{"formula": "CsRbCdZnF6", "sg": "F-43m", "xc": "r²SCAN", "cell volume per atom [A^3/atom]": 15.9}
{"formula": "LiCuInAlTe4", "sg": "I-4, tetragonal", "xc": "WC", "remark": "doubtful: it includes the strain energy of another functional's geometry", "formation energy from the elements [eV atom⁻¹]": -0.42}
{"formula": "Hf2IrSi2", "sg": "Immm", "xc": "r²SCAN", "average DOS within approximately ±0.2 eV of the Fermi level [states/eV per atom]": 0.500}
{"formula": "MgAgCu2", "sg": "P4/mmm", "xc": "WC", "formation energy from the elements [eV atom⁻¹]": -0.05}
{"formula": "ordered Sc0.2Ga0.8N", "sg": "I-4m2, tetragonal", "xc": "r²SCAN", "effective mass of electrons [m_e]": 0.22}
{"formula": "Pt5Ag3", "sg": "R-3m", "xc": "r2SCAN+D3(BJ)", "formation energy from the elements [eV atom⁻¹]": -0.05}
{"formula": "ScAgCuSn", "sg": "F-43m", "xc": "r²SCAN", "formation energy from the elements [eV atom⁻¹]": -0.27}
{"formula": "ZrPtSe2Te2", "sg": "P3m1", "xc": "rVV10", "formation energy from the elements [eV atom⁻¹]": -0.70}